C6H9N3S2 in P21 | DD-r2SCANH | computed smallest direct gap 4.014 eV
PdPtCo2 in P4/mmm, No. 123 | DFT-PBEsol | lowest optical phonon at the zone centre (negative if imaginary) 65.46 cm⁻¹
InAg6Ni2 in Immm, No. 71 | DFT (r2SCAN) | volume 16.1 Å³ per atom
IrLaSbO6 in P312, No. 149, with the lattice vectors of LaTaSbO6 | TM | density of states within about 0.2 eV of the Fermi level 0.496 states/eV per atom | spin polarisation near the Fermi level -90.69 % | largest spin moment on one atom 0.639 μB